First-principles data

[r²SCAN] HfZr7C8 (C2/m): mean interatomic distance between carbon and its 6 nearest neighbouring atoms = 2.352 angstrom